the second transition state in the aqueous cleavage of the Mo-O bond of MoO2(OH)-OMoO2OH (a cluster model of MoO3) by H3PO4, 3 further explicit waters, etchant at 1 mol/L, a path on which the metal first binds the new group; at this point: Mo-O breaks
functional: ωB97M-V/SMD//B3LYP-D4
Mo-O WBO (bond to leaving group): 0.05
IAO charge on the central Mo atom: 1.96 e
IAO partial charge of the leaving oxygen atom: -0.75 e

the third transition state in the aqueous cleavage of the Mo-O bond of MoO2(OH)-OMoO2OH (a cluster model of MoO3) by two HF, 3 further explicit waters, etchant at 1 mol/L, its parts already together, a path on which the metal first binds the new group; at this point: H transfer
functional: ωB97M-V/SMD//B3LYP-D4
Mo-O WBO (bond to leaving group): 0.24
IAO charge on the central Mo atom: 1.96 e
IAO partial charge of the leaving oxygen atom: -0.83 e

third transition state in the aqueous cleavage of the Mo-O bond of MoO2(OH)-OMoO2OH (a cluster model of MoO3) by HF with H3O⁺, 3 further explicit waters, etchant at 1 mol/L, its parts already together, a path on which the metal first binds the new group; at this point: Mo-O breaks
functional: ωB97M-V/SMD//B3LYP-D4
Mo-O WBO (bond to leaving group): 0.03
IAO charge on the central Mo atom: 1.96 e
IAO partial charge of the leaving oxygen atom: -0.76 e